{"compound": "Ag6OF4", "space_group": "Cc", "method": "r²SCAN", "m*_DOS (electrons) [m_e]": 0.75, "CB effective density of states at 300 K [cm⁻³]": 1.6e+19, "ΔE to next CB [eV]": 0.84, "effective mass (holes) [m_e]": 2.7, "m_dh* [m_e]": 5.5, "VB effective density of states at 300 K [cm⁻³]": 3.3e+20}